First-principles data

| compound | symmetry | case | theory | result |
|---|---|---|---|---|
| LaMo<sub>3</sub>B<sub>4</sub>O<sub>12</sub> | R32, no. 155 | for T = 300 K | r²SCAN+U | lattice thermal conductivity along the a axis 2.7 W/(m K); LTC along the b-axis 2.7 W/(m K); κ<sub>L</sub> along c 3.5 W/(m K) |
| Al<sub>4</sub>Ba<sub>3</sub>O<sub>9</sub> | P-1, no. 2 | for T = 600 K | r2SCAN | lattice heat conductivity 1.6 W/(m K); lattice thermal conductivity κ<sub>pure</sub> of isotopically pure material 1.6 W/(m K); lattice thermal conductivity of a polycrystal with 100 nm grains 1.4 W/(m K); thermal diffusivity due to phonons 0.68 mm²/s; heat capacity at constant volume (C<sub>v</sub>) 2.37 MJ/(m³ K); mode-heat-capacity-weighted average anharmonic linewidth as a percentage of frequency 4.2 |
| TaScO<sub>4</sub> | Pnc2, no. 30 | for T = 600 K | r2SCAN | lattice thermal conductivity along the a axis 4.7 W/(m K); LTC along the b-axis 5.0 W/(m K); κ<sub>L</sub> along c 4.2 W/(m K) |
| CsAu3Se2 | P-3m1 | at 300 K | r²SCAN+rVV10 | lattice thermal conductivity along the a axis 0.52 W/(m K); LTC along the b-axis 0.52 W/(m K); κ<sub>L</sub> along c 0.39 W/(m K) |
| Cr<sub>2</sub>MnAg<sub>2</sub>S<sub>6</sub> | C2/m, no. 12 | for T = 600 K | r2SCAN | lattice heat conductivity 2.8 W/(m K); lattice thermal conductivity κ<sub>pure</sub> of isotopically pure material 2.8 W/(m K); lattice thermal conductivity of a polycrystal with 100 nm grains 2.6 W/(m K); thermal diffusivity due to phonons 1.4 mm²/s; heat capacity at constant volume (C<sub>v</sub>) 1.96 MJ/(m³ K); mode-heat-capacity-weighted average anharmonic linewidth as a percentage of frequency 6.9 |
| InSbS<sub>4</sub> | Imma, no. 74 | for T = 300 K | r2SCAN | lattice thermal conductivity along the a axis 5.7 W/(m K); LTC along the b-axis 4.7 W/(m K); κ<sub>L</sub> along c 4.3 W/(m K) |
| ilmenite-type CdGeO<sub>3</sub> | - | for T = 600 K | r2SCAN | lattice heat conductivity 4.3 W/(m K); lattice thermal conductivity κ<sub>pure</sub> of isotopically pure material 4.3 W/(m K); lattice thermal conductivity of a polycrystal with 100 nm grains 3.2 W/(m K); thermal diffusivity due to phonons 1.3 mm²/s; heat capacity at constant volume (C<sub>v</sub>) 3.38 MJ/(m³ K); mode-heat-capacity-weighted average anharmonic linewidth as a percentage of frequency 4.0 |
| 1T-HfS<sub>2</sub> | - | for T = 300 K | r²SCAN+rVV10 | lattice heat conductivity 14 W/(m K); lattice thermal conductivity κ<sub>pure</sub> of isotopically pure material 14 W/(m K); lattice thermal conductivity of a polycrystal with 100 nm grains 6.6 W/(m K); thermal diffusivity due to phonons 8.2 mm²/s; heat capacity at constant volume (C<sub>v</sub>) 1.67 MJ/(m³ K); mode-heat-capacity-weighted average anharmonic linewidth as a percentage of frequency 2.8 |
| defect chalcopyrite Al<sub>2</sub>HgTe<sub>4</sub> | - | for T = 600 K | r²SCAN+rVV10 | lattice heat conductivity 0.88 W/(m K); lattice thermal conductivity κ<sub>pure</sub> of isotopically pure material 0.89 W/(m K); lattice thermal conductivity of a polycrystal with 100 nm grains 0.60 W/(m K); thermal diffusivity due to phonons 0.70 mm²/s; heat capacity at constant volume (C<sub>v</sub>) 1.27 MJ/(m³ K); mode-heat-capacity-weighted average anharmonic linewidth as a percentage of frequency 3.3 |
| K<sub>2</sub>Cs<sub>2</sub>TeO<sub>5</sub> | P4<sub>2</sub>/mnm, no. 136 | for T = 300 K | r2SCAN | lattice heat conductivity 0.78 W/(m K); lattice thermal conductivity κ<sub>pure</sub> of isotopically pure material 0.79 W/(m K); lattice thermal conductivity of a polycrystal with 100 nm grains 0.71 W/(m K); thermal diffusivity due to phonons 0.45 mm²/s; heat capacity at constant volume (C<sub>v</sub>) 1.74 MJ/(m³ K); mode-heat-capacity-weighted average anharmonic linewidth as a percentage of frequency 4.3 |
| Bi<sub>2</sub>ZnRb<sub>2</sub>Cs<sub>2</sub> | R-3m, no. 166 | for T = 300 K | r²SCAN+rVV10 | lattice thermal conductivity along the a axis 0.46 W/(m K); LTC along the b-axis 0.46 W/(m K); κ<sub>L</sub> along c 0.44 W/(m K) |
| IrAlScO<sub>6</sub> | P-31c, no. 163 | for T = 600 K | r2SCAN | lattice heat conductivity 5.1 W/(m K); lattice thermal conductivity κ<sub>pure</sub> of isotopically pure material 5.1 W/(m K); lattice thermal conductivity of a polycrystal with 100 nm grains 3.8 W/(m K); thermal diffusivity due to phonons 1.4 mm²/s; heat capacity at constant volume (C<sub>v</sub>) 3.53 MJ/(m³ K); mode-heat-capacity-weighted average anharmonic linewidth as a percentage of frequency 2.4 |